DFT results

grain boundary diffusion of Sb along the Σ5 (310)[001] symmetric tilt grain boundary in fcc Cu by RPBE (remark: the same calculation in r2SCAN missed its lab check; may depend on the cell's width) -> activation energy in the easiest direction minus the bulk's -0.24 eV, activation energy in the easiest direction minus the bulk's, plus the segregation energy -1.07 eV